Relaxed structures from a DFT study of the ligand transfer F* + BCl3 → Cl* + BFCl2, which hands Cl to a top Cd atom (originally bonded to 7 F) on CdF2(111)

They can include metastable forms and reference structures, such as a clean host or a free molecule. Learned potentials proposed many of the starting structures, and made any amorphous part.

A slab (BCd36Cl3F72), relaxed in r2SCAN+rVV10 with the first 24 atoms held:
112
Lattice="13.1402 0 0 6.5701 11.3798 0 0 0 25" pbc="T T F"
F 0 -0.001 6.001
F 6.57 0 6.001
F 3.285 1.897 6.001
F 9.856 1.896 6.001
F 6.569 3.794 6.001
F 13.14 3.795 6.001
F 3.284 5.689 6.001
F 9.854 5.689 6.001
F 6.571 7.588 6.001
F 13.14 7.586 6.001
F 9.855 9.484 6
F 16.425 9.484 6.001
Cd 2.191 0 6.79
Cd 8.761 0 6.79
Cd 5.476 1.897 6.79
Cd 12.045 1.897 6.79
Cd 2.19 3.793 6.79
Cd 8.761 3.793 6.791
Cd 5.476 5.689 6.791
Cd 12.046 5.69 6.79
Cd 8.76 7.586 6.79
Cd 15.331 7.586 6.79
Cd 5.476 9.483 6.79
Cd 12.046 9.483 6.79
F 10.959 0.01 7.571
F 1.097 1.9 7.553
F 7.67 1.891 7.558
F 4.393 3.782 7.571
F 10.954 3.799 7.558
F 7.656 5.688 7.563
F 14.238 5.709 7.578
F 10.934 7.587 7.57
F 17.507 7.582 7.581
F 7.66 9.484 7.558
F 14.246 9.467 7.577
F 10.953 11.378 7.555
F 2.191 0.005 9.1
F 5.508 1.85 9.122
F 12.067 1.939 9.12
F 8.761 3.793 9.101
F 15.326 3.822 9.1
F 5.463 5.704 9.126
F 12.052 5.702 9.116
F 8.706 7.581 9.123
F 12.07 9.477 9.107
F 18.596 9.466 9.114
F 15.331 11.35 9.113
F 15.335 7.588 9.165
Cd 10.957 0.008 9.881
Cd 7.683 1.874 9.878
Cd 14.245 1.919 9.869
Cd 4.398 3.779 9.873
Cd 10.952 3.809 9.877
Cd 7.643 5.686 9.894
Cd 14.238 5.721 9.93
Cd 10.935 7.586 9.879
Cd 17.496 7.588 9.949
Cd 7.648 9.487 9.87
Cd 14.253 9.451 9.948
Cd 10.961 11.366 9.868
F 13.133 0.005 10.623
F 3.287 1.925 10.616
F 9.86 1.887 10.628
F 6.58 3.776 10.642
F 9.837 5.694 10.644
F 9.863 9.474 10.613
F 13.182 3.873 10.712
F 3.29 5.654 10.693
F 6.488 7.598 10.742
F 13.107 7.595 10.714
F 16.441 9.506 10.729
F 13.198 11.292 10.729
F 4.355 0.041 12.126
F 7.704 9.507 12.15
F 10.983 0.064 12.207
F 7.678 1.892 12.171
F 14.233 1.895 12.152
F 4.45 3.743 12.2
F 10.94 3.778 12.154
F 7.635 5.68 12.196
F 10.881 7.576 12.201
F 14.307 5.858 12.354
F 17.341 7.555 12.371
F 14.341 9.29 12.411
Cd 0.044 0.062 12.963
Cd 3.306 1.861 12.963
Cd 9.884 1.928 12.978
Cd 6.634 3.702 13.002
Cd 13.139 3.809 13.004
Cd 3.324 5.532 12.998
Cd 9.803 5.677 12.976
Cd 6.595 7.646 13.034
Cd 9.812 9.515 12.951
Cd 13.158 11.354 13.014
Cd 12.959 7.581 13.072
Cd 16.512 9.617 13.067
F 8.749 0.097 13.741
F 2.176 3.688 13.702
F 11.955 5.605 13.732
F 5.619 9.57 13.697
F 11.915 9.603 13.673
F 2.195 0.023 13.769
F 5.496 1.828 13.772
F 12.074 1.941 13.777
F 8.798 3.777 13.774
F 8.752 7.603 13.765
Cl 5.566 5.639 14.412
F 15.41 6.282 14.933
Cl 16.505 8.684 15.497
Cl 13.491 8.014 15.584
B 15.229 7.302 15.868
F 15.38 6.902 17.13

A slab (Cd36ClF71), relaxed in r2SCAN+rVV10 with the first 24 atoms held:
108
Lattice="13.1402 0 0 6.5701 11.3798 0 0 0 25" pbc="T T F"
F 0 -0.001 6.001
F 6.57 0 6.001
F 3.285 1.897 6.001
F 9.856 1.896 6.001
F 6.569 3.794 6.001
F 13.14 3.795 6.001
F 3.284 5.689 6.001
F 9.854 5.689 6.001
F 6.571 7.588 6.001
F 13.14 7.586 6.001
F 9.855 9.484 6
F 16.425 9.484 6.001
Cd 2.191 0 6.79
Cd 8.761 0 6.79
Cd 5.476 1.897 6.79
Cd 12.045 1.897 6.79
Cd 2.19 3.793 6.79
Cd 8.761 3.793 6.791
Cd 5.476 5.689 6.791
Cd 12.046 5.69 6.79
Cd 8.76 7.586 6.79
Cd 15.331 7.586 6.79
Cd 5.476 9.483 6.79
Cd 12.046 9.483 6.79
F 4.382 0.001 7.564
F 10.952 -0.001 7.565
F 1.095 1.897 7.565
F 7.667 1.895 7.565
F 4.383 3.798 7.572
F 10.95 3.793 7.564
F 7.659 5.689 7.571
F 14.233 5.69 7.566
F 4.384 7.582 7.57
F 10.949 7.586 7.564
F 7.667 9.486 7.566
F 14.236 9.481 7.564
F 2.196 0.007 9.116
F 5.475 1.902 9.116
F 12.046 1.897 9.113
F 2.195 3.796 9.115
F 8.757 3.796 9.115
F 5.475 5.69 9.135
F 12.037 5.689 9.115
F 8.756 7.584 9.114
F 15.336 7.584 9.115
F 5.475 9.478 9.115
F 12.045 9.483 9.113
F 15.335 11.372 9.114
Cd 4.383 0.003 9.888
Cd 1.097 1.9 9.889
Cd 7.668 1.893 9.887
Cd 4.383 3.798 9.906
Cd 10.947 3.793 9.888
Cd 7.66 5.69 9.906
Cd 14.231 5.69 9.887
Cd 4.383 7.582 9.906
Cd 10.947 7.587 9.888
Cd 7.668 9.487 9.887
Cd 14.237 9.48 9.888
Cd 17.523 11.377 9.888
F 6.573 0.002 10.659
F 3.29 1.907 10.675
F 9.853 1.895 10.66
F 6.58 3.779 10.685
F 13.141 3.795 10.661
F 9.843 5.691 10.676
F 16.41 5.689 10.686
F 6.579 7.601 10.686
F 13.141 7.585 10.659
F 9.854 9.482 10.661
F 16.43 9.472 10.674
F 6.573 11.379 10.659
F 10.953 0.003 12.204
F 7.678 1.874 12.221
F 14.23 1.895 12.206
F 4.396 3.817 12.235
F 10.953 3.79 12.204
F 7.635 5.689 12.237
F 14.21 5.691 12.219
F 4.395 7.561 12.236
F 10.955 7.588 12.206
F 7.679 9.506 12.22
F 14.23 9.484 12.205
F 10.952 11.375 12.204
Cd 13.145 0.017 12.991
Cd 3.288 1.902 12.994
Cd 9.869 1.883 12.991
Cd 6.605 3.732 13.015
Cd 13.122 3.789 12.992
Cd 9.849 5.689 12.993
Cd 16.355 5.69 13.014
Cd 6.605 7.648 13.014
Cd 13.124 7.591 12.991
Cd 9.869 9.496 12.991
Cd 16.429 9.478 12.994
Cd 13.145 11.363 12.991
F 2.201 0.015 13.779
F 5.474 1.858 13.773
F 12.043 1.896 13.783
F 8.794 3.775 13.772
F 15.298 3.775 13.771
F 12.028 5.689 13.779
F 8.794 7.605 13.771
F 15.298 7.607 13.773
F 12.045 9.484 13.785
F 18.615 9.521 13.772
F 15.34 11.364 13.78
Cl 5.474 5.69 14.431
